{"compound": "(As2)(S6)2(As4O6)2(11-23) surface", "space_group": "R-3m", "method": "r2SCAN+rVV10", "surface energy per unit area [J/m²]": 0.15}
{"compound": "CdZnAsP(0 0 1) surface", "space_group": "P2_12_12_1", "method": "r2SCAN", "surface energy per unit area [J/m²]": 0.58}
{"compound": "AlTi4N3", "space_group": "P63/mmc", "system": "spin-orbit: if heavy", "method": "r2SCAN", "lowest principal value of ρe-ph at 300 K from r2SCAN with any correction for spin-orbit interaction [μΩ cm]": 43.85, "r2SCAN electrical resistivity anisotropy ratio (max/min, including any SOC correction)": 1.04, "r2SCAN Ziman electron-phonon resistivity at 77 K, SOC-corrected where applicable [μΩ cm]": 2.58, "d ln ρe-ph/dT at T = 300 K (r2SCAN, SOC-corrected where applicable) [% per K]": 0.464, "electron Drude lifetime τD at T = 300 K from r2SCAN, with spin–orbit correction if any [fs]": 39.5, "plasma frequency (r2SCAN, with any SOC correction) [eV]": 1.66}
{"compound": "MgGa6Al5Nb3O24", "space_group": "Cm", "method": "r2SCAN", "remark": "without LO-TO splitting", "highest-frequency Γ mode without LO–TO splitting [cm-1]": 835}
{"compound": "Mg2ZrAlB8", "space_group": "P6/mmm", "system": "spin-orbit: if heavy", "method": "r2SCAN", "ρ(300 K) for 8 nm × 8 nm wire (r2SCAN, SOC-corrected where applicable) [μΩ cm]": 16.3}
{"compound": "AlVO4", "space_group": "P-1", "method": "r2SCAN+U", "heat of formation [eV/atom]": -2.79}
{"compound": "PaGe3", "space_group": "Pm-3m", "method": "HSE06, intrinsic part, bands filled at 300 K", "spin Hall conductivity σSH from the HSE06 hybrid functional [ħ/e S/cm]": -511, "HSE06 spin Hall conductivity with spin polarization parallel to the spin current [ħ/e S/cm]": 0}
{"compound": "In2GeSe", "space_group": "I-42d", "method": "r2SCAN+rVV10", "crystallographic density Dx [g/cc]": 5.42, "formation energy with respect to competing phases [meV/atom]": 15, "E_coh per atom [eV/atom]": 3.33}